DFT results

formula & case & method & remark & +1/-1 CTL referenced to the 4H-SiC VBM [eV] \\
\hline
regular C-C bond with an additional Cl near the polar 4H-SiC/SiO$_{2}$ interface (model 4) & interface 1 (SiO$_{2}$ on the silicon face, (0001), of 4H-SiC), 1.1 Å into the 4H-SiC & HSE06 & one site in one model; the passivant doesn't stay bonded at the defect; the defect moves or rebonds away from this site; its depth differs with its charge; this method missed its lab check & 1.32 \\